PBE+D3(BJ) gives TiSn<sub>3</sub>Se<sub>8</sub> (space group P-3m1, #164) (under uniaxial strain of +2% in the [1-100] direction) a volume per atom of 25 Å³ per atom. rev-vdW-DF2 predicts that TiTaNbC<sub>3</sub> (space group P-3m1, #164) (ordered, space group P-3m1, 33% unlike pairs) has a volume per atom of 11 Å³ per atom. DFT-LDA predicts that AlSc6InN8 (space group C2/m) has a volume per atom of 11 Å³ per atom. PET-OMAD-S (machine-learned potential) gives MoReS<sub>2</sub>Te<sub>2</sub> (space group Imm2, #44) (-1.5% equibiaxial strain in (001)) a volume per atom of 21 Å³ per atom.